Simulation summary

Compound & Space group & Functional & Remark & Result \\
\hline
ordered HfSe$_{1.5}$S$_{0.5}$ & No. 164 & PBE+D3(BJ) & - & elastic constant C44 13.32 GPa; Poisson's ratio (Hill average) 0.207; hole mass (harmonic mean over directions) 0.432 m_e \\
Pb1 Se5 Sn4 & No. 139 & DFT-PBE & - & elastic constant C44 17.07 GPa; Poisson's ratio (Hill average) 0.255; longitudinal speed of sound in a polycrystal 3.677 km/s; transverse speed of sound in a polycrystal 2.108 km/s; elastic Debye temperature 228.9 K \\
Al1 Ga1 O3 & No. 148 & DFT-PBEsol & - & elastic constant C44 99.43 GPa; highest zone-centre vibration of the computed cell 703.3 cm⁻¹; Poisson's ratio (Hill average) 0.282; longitudinal speed of sound in a polycrystal 8.575 km/s; transverse speed of sound in a polycrystal 4.721 km/s; elastic Debye temperature 749.3 K \\
LiAgBiNbO6 & R3 & MACE-MPA-0 (machine-learned potential) & - & elastic constant C44 51.82 GPa; highest zone-centre vibration of the computed cell 655.5 cm⁻¹; Poisson's ratio (Hill average) 0.291; longitudinal speed of sound in a polycrystal 4.886 km/s; transverse speed of sound in a polycrystal 2.651 km/s; elastic Debye temperature 376.1 K \\
Au5 Cu1 Sn6 & No. 164 & MACE-MPA-0 (machine-learned potential) & - & elastic constant C44 18.28 GPa \\
ordered In$_{0.5}$Ga$_{0.5}$S & No. 160 & PET-OMAD-S+D3(BJ) (machine-learned potential) & - & elastic constant C44 15.89 GPa \\
Hf1 N3 Zr2 & No. 164 & PET-OMAD-S (machine-learned potential) & - & elastic constant C44 187.0 GPa; Poisson's ratio (Hill average) 0.263 \\
As1 Ga2 In3 P4 & No. 160 & DFT-PBE & doubtful & elastic constant C44 31.05 GPa; Poisson's ratio (Hill average) 0.273; Vickers hardness (empirical estimate) 4.908 GPa; longitudinal speed of sound in a polycrystal 4.771 km/s; transverse speed of sound in a polycrystal 2.667 km/s; elastic Debye temperature 303.1 K \\
Co1 Rh1 & No. 187 & PET-OMat-S (machine-learned potential) & - & elastic constant C44 90.47 GPa \\
InGaTe2 & P-6m2 & MACE-MPA-0+D3(BJ) (machine-learned potential) & - & elastic constant C44 7.48 GPa; Poisson's ratio (Hill average) 0.272 \\
ordered Al$_{0.5}$In$_{1.5}$O$_3$ & No. 146 & DFT-PBE & - & elastic constant C44 65.63 GPa; highest zone-centre vibration of the computed cell 607.0 cm⁻¹; Poisson's ratio (Hill average) 0.307; longitudinal speed of sound in a polycrystal 6.328 km/s; transverse speed of sound in a polycrystal 3.339 km/s; elastic Debye temperature 485.9 K \\
Mo1 N2 Ta1 & No. 164 & SevenNet-l3i5 (machine-learned potential) & - & elastic constant C44 56.94 GPa \\
ordered Hf$_{0.5}$Ti$_{0.5}$C & No. 123 & PET-MAD-S 1.6 (machine-learned potential) & - & elastic constant C44 160.0 GPa; Poisson's ratio (Hill average) 0.186; longitudinal speed of sound in a polycrystal 7.093 km/s; transverse speed of sound in a polycrystal 4.406 km/s; elastic Debye temperature 641.9 K \\
Al2 Nb1 Ni1 & No. 119 & PET-OMat-S (machine-learned potential) & - & elastic constant C44 37.09 GPa; Poisson's ratio (Hill average) 0.346 \\
magnesium germanium nitride (MgGeN$_2$) & No. 156 & DFT-PBEsol & - & elastic constant C44 53.71 GPa \\
Al2 Nb1 Ru4 Ti1 & No. 166 & PET-OMat-S (machine-learned potential) & - & elastic constant C44 97.01 GPa \\